Computed values

monoclinic Mg4Sr4SiGe3 (Pm, No. 6) | DFT-r2SCAN | average bond length from Si to its 9 closest atoms 3.106 Å | average bond length from Ge to its 9 closest atoms 3.112 Å
orthorhombic Ti2Y2SiGe (Imma, No. 74) | DFT-r2SCAN | average bond length from Si to its 9 closest atoms 2.879 Å
orthorhombic Ta2Zr2SiGe (Cmcm, No. 63) | DFT-r2SCAN | average bond length from Si to its 9 closest atoms 2.782 Å